Calculated properties

* bare silicon (001) wafer surface, 2×1 reconstructed, reaction SiH4(g) → SiH3* + H* (dissociative adsorption) at the two atoms of one dimer (bare Si and bare Si), slab model with a 2.36 nm² lateral cell: HSE06-D3(BJ)//r2SCAN+rVV10 (remark: not checked against measurements) pre-reaction adsorption energy, negative when bound -0.50 eV, product energy referenced to the separated reactants -2.27 eV
* (101) surface of α-cristobalite SiO2 with a single-silanol density of 4.9 nm⁻², etch step (*O)3SiF + NH3(g) → (*O)2SiF(NH2) + *OH (NH3 breaking the Si-O back bond), simulation box with 1.63 nm² in-plane area: HSE06-D3(BJ)//r2SCAN+rVV10 with a ωB97M-V cluster correction (remark: not checked against measurements) initial-state adsorption energy E_ad (negative for binding) -0.78 eV, relative energy of the product (separated reactants = 0) 0.34 eV